DFT results

Compound  Symmetry  Case  Theory  Remark  Result
wurtzite aluminum nitride  P6₃mc, no. 186  (Ga_{Al}–O_{N}) defect complex, charge 0, spin 1/2, about Cs symmetry, nucleus: Al with 4 N at 1.87 to 1.90 Å, 6.27 Å from the atom with the most spin, mean of 2 alike  HSE06 hybrid DFT  this charge is never the stable one  quadrupole coupling eQVzz/h of ²⁷Al 2.21 MHz; field-gradient asymmetry η 0.31; net spin on the atom (in its Voronoi cell) 0.002 electrons; net s spin on the atom (in its PAW sphere) 0.001 electrons
alpha-aluminum oxide  -  (Ca_{Al}–Y_{Al}) defect complex, charge 0, spin 1/2, about C1 symmetry, nucleus: Al with 6 O at 1.81 to 1.98 Å, 1.96 Å from the atom with the most spin  PBEsol on HSE06 geometries  the sign means little, as η is near 1  quadrupole coupling eQVzz/h of ²⁷Al 3.68 MHz